## Al$_4$SrBa (Imm2)
r²SCAN results
Ba 5p orbital occupancy per atom: 5.9
occupied Ba 5p band centre relative to E$_F$: -13.93 eV
Al 3p orbital occupancy per atom: 2.6
occupied Al 3p band centre relative to E$_F$: -2.43 eV

## PaK$_2$I$_8$ (C2/m)
r2SCAN+rVV10 results
K 3p orbital occupancy per atom: 6.0
occupied K 3p band centre relative to E$_F$: -14.16 eV
Pa 6d orbital occupancy per atom: 2.8
Pa 5f orbital occupancy per atom: 1.7
occupied Pa 5f band centre relative to E$_F$: -2.31 eV
I 5p orbital occupancy per atom: 5.2

## AlZnCu$_2$ (Pmm2)
r²SCAN results
Cu 3d orbital occupancy per atom: 9.8
occupied Cu 3d band centre relative to E$_F$: -3.74 eV
Zn 3d orbital occupancy per atom: 10
occupied Zn 3d band centre relative to E$_F$: -7.90 eV
Al 3p orbital occupancy per atom: 2.9
occupied Al 3p band centre relative to E$_F$: -4.27 eV

## PaBa$_2$RbS$_5$ (Immm)
r2SCAN+rVV10 results
Rb 4p orbital occupancy per atom: 6.0
normalized first moment of the occupied Rb 4p projected density of states about the VBM: -10.58 eV
Ba 5p orbital occupancy per atom: 6.0
normalized first moment of the occupied Ba 5p projected density of states about the VBM: -12.24 eV
Pa 6d orbital occupancy per atom: 2.9
Pa 5f orbital occupancy per atom: 1.7

## SrAg5Al7 (Imm2)
r²SCAN results
Ag 4d orbital occupancy per atom: 9.7
occupied Ag 4d band centre relative to E$_F$: -5.89 eV
Al 3p orbital occupancy per atom: 2.4
occupied Al 3p band centre relative to E$_F$: -3.65 eV

## Ca4ScTe5 (I4/mmm)
r2SCAN+rVV10 results
Sc 3d orbital occupancy per atom: 1.8
occupied Sc 3d band centre relative to E$_F$: -2.54 eV
Te 5s orbital occupancy per atom: 1.8
occupied Te 5s band centre relative to E$_F$: -12.21 eV
Te 5p orbital occupancy per atom: 5.3
occupied Te 5p band centre relative to E$_F$: -3.78 eV

## CuPt$_2$Co (R-3m)
r²SCAN results
Co 3d orbital occupancy per atom: 7.7
occupied Co 3d band centre relative to E$_F$: -2.56 eV
Pt 5d orbital occupancy per atom: 9.0
occupied Pt 5d band centre relative to E$_F$: -3.84 eV
Cu 3d orbital occupancy per atom: 9.8
occupied Cu 3d band centre relative to E$_F$: -2.58 eV

## CuNiS2 (P-4m2)
r²SCAN results
Cu 3d orbital occupancy per atom: 9.6
occupied Cu 3d band centre relative to E$_F$: -2.63 eV
Ni 3d orbital occupancy per atom: 8.5
occupied Ni 3d band centre relative to E$_F$: -2.60 eV
S 3p orbital occupancy per atom: 4.8
occupied S 3p band centre relative to E$_F$: -4.01 eV

## PdMnSr$_2$O$_6$ (R-3)
r2SCAN+U results
Mn 3d orbital occupancy per atom: 4.8
normalized first moment of the occupied Mn 3d projected density of states about the VBM: -4.09 eV
Pd 4d orbital occupancy per atom: 7.8
normalized first moment of the occupied Pd 4d projected density of states about the VBM: -3.97 eV
O 2p orbital occupancy per atom: 5.0
normalized first moment of the occupied O 2p projected density of states about the VBM: -2.41 eV

## CeK$_2$Ge$_2$O$_6$ (C2/m)
r2SCAN+U results
Ge 4s orbital occupancy per atom: 0.8
normalized first moment of the occupied Ge 4s projected density of states about the VBM: -7.01 eV
Ge 4p orbital occupancy per atom: 1.3
normalized first moment of the occupied Ge 4p projected density of states about the VBM: -3.70 eV
O 2p orbital occupancy per atom: 4.9
normalized first moment of the occupied O 2p projected density of states about the VBM: -2.35 eV

## HfPd5Al (P4/mmm)
r²SCAN results
Hf 5d orbital occupancy per atom: 2.7
occupied Hf 5d band centre relative to E$_F$: -3.06 eV
Pd 4d orbital occupancy per atom: 9.3
occupied Pd 4d band centre relative to E$_F$: -3.13 eV
Al 3p orbital occupancy per atom: 2.1
occupied Al 3p band centre relative to E$_F$: -3.11 eV

## CuYBaSeS$_2$ (Cmcm)
r²SCAN results
Ba 5p orbital occupancy per atom: 6.0
normalized first moment of the occupied Ba 5p projected density of states about the VBM: -13.05 eV
Y 4d orbital occupancy per atom: 1.9
Cu 3d orbital occupancy per atom: 9.7
normalized first moment of the occupied Cu 3d projected density of states about the VBM: -1.82 eV
Se 4p orbital occupancy per atom: 5.0